First-principles data

We ran PBE on the (11-20) surface of In2BPSb2 (P3m1) (4.2 Å film) and found that its surface energy is 0.25 J/m².